lutetium borate (space group C2/c), temperature: 300 / Boltzmann equation in r²SCAN / κ$_{l}$,avg at T = 300 K (r²SCAN) 4.26 W m⁻¹ K⁻¹ / mean relative phonon linewidth at 300 K (r2SCAN) 2.6 % / off-diagonal share of the lattice thermal conductivity at 300 K from r2SCAN Boltzmann transport 13.06 %